{"formula": "InCs2H5", "sg": "No. 123", "case": "under uniaxial strain of +2% in the [110] direction", "xc": "DFT-HSE06", "electron band mass [m_e]": 0.42}